Calculated properties

crystal & space group & theory & net magnetic moment [μB/atom] \\
\hline
Cd2 Hg1 Se3 & No. 44 & r2SCAN+rVV10 & 0.0 \\